First-principles data

Task: estimate the r2SCAN result for AcLaTl$_2$Se$_2$S$_2$ in P2/m, #10.
Answer: formation energy from the elements -1.7 eV per atom

Task: estimate the AM05 result for ScZrV$_2$P$_2$ in I4mm, #107 (remark: doubtful: it includes the strain energy of another functional's geometry).
Answer: formation energy from the elements -1.2 eV per atom

Q: What does rev-vdW-DF2 give for ZnCd2HgS4 in P-42m?
A: The formation energy from the elements is -0.6 eV per atom.

Task: estimate the MACE-MPA-0 (machine-learned potential) result for SrMg$_2$P$_2$O$_8$ in R$\bar{3}$, #148.
Answer: formation energy from the elements -2.9 eV per atom

Task: estimate the PET-MAD-S 1.6 (machine-learned potential) result for LiYF4 in P4/mmm.
Answer: formation energy from the elements -4.0 eV per atom

Task: estimate the PBEsol result for B2 TiRh in Pm$\bar{3}$m, #221.
Answer: formation energy from the elements -0.7 eV per atom
As measured, TiRh (phase not stated) has a formation enthalpy of -143 kJ/mol (calorimetry at 1400 K, high-temperature mixing calorimetry).

Task: estimate the HSE06 result for MgHg$_2$ZnTe$_4$ in R3m, #160.
Answer: formation energy from the elements -0.5 eV per atom

Task: estimate the PET-OMat-S (machine-learned potential) result for HfNbIn in I4mm, #107.
Answer: formation energy from the elements 0.0 eV per atom

Task: estimate the LDA result for Ni$_2$B in P6$_3$/mmc, #194.
Answer: formation energy from the elements -0.1 eV per atom
In experiments on Ni2B (tetragonal, I4/mcm), the formation enthalpy is -0.22 eV/atom (298 K).

Task: estimate the SevenNet-l3i5 (machine-learned potential) result for Mn$_3$Mg$_2$STe$_4$ in R3m, #160 (remark: not the ground state).
Answer: formation energy from the elements -0.5 eV per atom

Task: estimate the optB88-vdW result for SnPbGe$_3$Si$_3$ in Pm, #6.
Answer: formation energy from the elements 0.2 eV per atom

Task: estimate the HSE06 result for Cd$_3$Zn$_5$S$_6$Se$_2$ in P3m1, #156.
Answer: formation energy from the elements -0.8 eV per atom

Task: estimate the r2SCAN result for MoRh$_3$Al$_2$ in P4/mmm, #123.
Answer: formation energy from the elements -0.8 eV per atom

Q: What does vdW-DF3-opt2 give for PbSn$_3$Se$_4$ in Cmmm, #65?
A: The formation energy from the elements is -0.5 eV per atom.

Q: What does MACE-MPA-0 (machine-learned potential) give for WMo$_2$ in P$\bar{1}$, #2?
A: The formation energy from the elements is 0.0 eV per atom.

Q: What does rMS-RPBEl give for Zr4CuAg in P4/mmm?
A: The formation energy from the elements is -0.2 eV per atom.

Task: estimate the HSE06 result for CdPb$_3$S$_3$Se in R3m, #160.
Answer: formation energy from the elements -0.6 eV per atom

Q: What does PET-OMAD-S (machine-learned potential) give for BaSrBi$_2$S$_5$ in Cm, #8?
A: The formation energy from the elements is -1.1 eV per atom.

Task: estimate the PBEsol result for Cu2ZnSiSe4 in I-42m.
Answer: formation energy from the elements -0.4 eV per atom

Q: What does LDA give for ZrVSe$_3$Te in P3m1, #156?
A: The formation energy from the elements is -0.9 eV per atom.

Q: What does HSE06 give for MgCd$_2$Sn$_2$Se$_5$ in R3m, #160?
A: The formation energy from the elements is -0.7 eV per atom.

Task: estimate the HSE06 result for YNi$_4$Sn in Cmmm, #65.
Answer: formation energy from the elements -0.4 eV per atom

Task: estimate the TM result for LiPdAu$_6$ in I4/mmm, #139.
Answer: formation energy from the elements -0.1 eV per atom

Q: What does rVV10 give for Sn$_2$Hg$_2$SeTe$_3$ in R3m, #160?
A: The formation energy from the elements is -0.2 eV per atom.

Q: What does PBEsol give for MgGa$_2$S$_2$Te$_2$ in C2, #5?
A: The formation energy from the elements is -0.7 eV per atom.

Q: What does optB88-vdW give for MnCa3C4 in C2/m (remark: doubtful: it includes the strain energy of another functional's geometry)?
A: The formation energy from the elements is -0.1 eV per atom.

Q: What does r2SCAN+D3(BJ)-ATM give for Zr$_2$Ta$_2$Au in I4/mmm, #139?
A: The formation energy from the elements is -0.2 eV per atom.

Task: estimate the HSE06 result for ScCuSe$_2$ in P$\bar{3}$m1, #164.
Answer: formation energy from the elements -1.3 eV per atom

Task: estimate the r2SCAN result for Hf$_2$RhAu$_3$ in P4mm, #99.
Answer: formation energy from the elements -0.7 eV per atom

Task: estimate the r2SCAN+SOC result for SrAu2CuGe in Imm2.
Answer: formation energy from the elements -0.4 eV per atom

Task: estimate the MS0 result for NaLiSn$_2$I$_6$ in R3, #146.
Answer: formation energy from the elements -0.9 eV per atom

Q: What does BLYP give for Ta4NbV2 in Cmmm (remark: doubtful: it includes the strain energy of another functional's geometry)?
A: The formation energy from the elements is 0.1 eV per atom.